Computed values

- Cu ad-cluster of 5 atoms on Cu(111), minimum-energy configuration found, non-reacted with the surface: r²SCAN+rVV10 (remark: this method missed its lab check) binding energy per atom against isolated adatoms (positive if bound) 0.37 eV, energy to detach one atom as an isolated adatom 0.63 eV, energy per atom relative to the bulk metal 0.57 eV, binding energy per atom against free atoms (positive if bound) 3.56 eV, energy to split into adsorbed clusters of 3 and 2 atoms 0.96 eV
- a 5-atom Mo cluster on bare AlN(10-10), lowest form found, unreacted with the surface: rev-vdW-DF2 (remark: the same calculation in r2SCAN+rVV10 missed its lab check; a larger cell may hold a lower, longer shape) binding energy per atom against isolated adatoms (positive if bound) 2.01 eV, energy to detach one atom as an isolated adatom 2.83 eV, energy per atom relative to the bulk metal 1.99 eV, binding energy per atom against free atoms (positive if bound) 4.77 eV, energy to split into adsorbed clusters of 3 and 2 atoms 2.20 eV
- In_6 cluster on the clean α-Al2O3(0001) surface, minimum-energy configuration found, non-reacted with the surface: HSE06+D3(BJ)//r²SCAN+rVV10 (remark: the same calculation in r2SCAN+rVV10 missed its lab check; the flat form isn't level) binding energy per atom against isolated adatoms (positive if bound) 0.57 eV, binding energy per atom against free atoms (positive if bound) 2.31 eV, energy to split into adsorbed clusters of 4 and 2 atoms 0.68 eV
- a 4-atom W cluster on monolayer h-BN, lowest form found, unreacted with the surface: r²SCAN+rVV10 (remark: this method missed its lab check) binding energy per atom against isolated adatoms (positive if bound) 3.35 eV, energy to detach one atom as an isolated adatom 4.54 eV, energy per atom relative to the bulk metal 4.66 eV, binding energy per atom against free atoms (positive if bound) 3.69 eV, energy to split into adsorbed clusters of 2 and 2 atoms 5.72 eV
- a 2-atom Ag cluster on Ir(111), lowest form found, unreacted with the surface: DFT-PBEsol (remark: the same calculation in r2SCAN+rVV10 missed its lab check) binding energy per atom against isolated adatoms (positive if bound) 0.05 eV, energy to detach one atom as an isolated adatom 0.10 eV, energy per atom relative to the bulk metal 0.18 eV, binding energy per atom against free atoms (positive if bound) 2.91 eV
- 6-atom Al cluster on bare β-Si3N4(0001), minimum-energy configuration found, non-reacted with the surface: rev-vdW-DF2 (remark: the same calculation in r2SCAN+rVV10 missed its lab check; the surface is metastable, as it has a lower form; the flat form isn't level) binding energy per atom against isolated adatoms (positive if bound) -0.24 eV, energy to detach one atom as an isolated adatom -0.09 eV, energy per atom relative to the bulk metal -0.90 eV, binding energy per atom against free atoms (positive if bound) 4.25 eV, energy to split into adsorbed clusters of 3 and 3 atoms -0.89 eV
- 2-atom Ru cluster adsorbed on H-passivated Ge(100)-2×1, one H bonded to every dimer atom, lowest energy found, reactions with the surface allowed: HSE06+D3(BJ)//r²SCAN+rVV10 (remark: the same calculation in r2SCAN+rVV10 missed its lab check; may include a change of the surface itself; it reacts with the surface, and a lower structure may well be missing; the program warned about an electronic state) binding energy per atom against isolated adatoms (positive if bound) 0.50 eV, binding energy per atom against free atoms (positive if bound) 4.07 eV
- Ir_5 cluster on the clean m-HfO2(-111) surface, minimum-energy configuration found, non-reacted with the surface: rev-vdW-DF2 (remark: the same calculation in r2SCAN+rVV10 missed its lab check; rests on an intact structure that is metastable against reacting with the surface) binding energy per atom against isolated adatoms (positive if bound) 2.20 eV, energy to detach one atom as an isolated adatom 2.83 eV, energy to split into adsorbed clusters of 3 and 2 atoms 2.93 eV
- Rh_2 cluster on the clean NiAl(110) surface, minimum-energy configuration found, non-reacted with the surface: r²SCAN+rVV10 (remark: this method missed its lab check) binding energy per atom against isolated adatoms (positive if bound) 0.17 eV, energy to detach one atom as an isolated adatom 0.35 eV, energy per atom relative to the bulk metal 1.01 eV, binding energy per atom against free atoms (positive if bound) 4.78 eV
- 2-atom Ni cluster on Ru(0001), with a full layer of H in fcc hollows, lowest energy found, reactions with the surface allowed: RPBE (remark: the same calculation in r2SCAN+rVV10 missed its lab check; it reacts with the surface, and a lower structure may well be missing) binding energy per atom against isolated adatoms (positive if bound) 0.60 eV, energy per atom relative to the bulk metal 0.71 eV, binding energy per atom against free atoms (positive if bound) 3.43 eV
- adsorbed Mo cluster of size n = 6 on Rh(111), minimum-energy configuration found, non-reacted with the surface: RPBE (remark: the same calculation in r2SCAN+rVV10 missed its lab check) binding energy per atom against isolated adatoms (positive if bound) 0.39 eV, energy to detach one atom as an isolated adatom 0.47 eV, energy per atom relative to the bulk metal 0.93 eV, binding energy per atom against free atoms (positive if bound) 4.72 eV, energy to split into adsorbed clusters of 3 and 3 atoms 0.48 eV
- In cluster with 4 atoms on H-covered Si(111), at one H per top Si atom, minimum-energy configuration found, non-reacted with the surface: DFT-PBEsol (remark: the same calculation in r2SCAN+rVV10 missed its lab check; a larger cell may hold a lower, longer shape; rests on an intact structure that is metastable against reacting with the surface) binding energy per atom against isolated adatoms (positive if bound) 0.51 eV, energy to detach one atom as an isolated adatom 1.01 eV, binding energy per atom against free atoms (positive if bound) 1.60 eV, energy to split into adsorbed clusters of 2 and 2 atoms 1.52 eV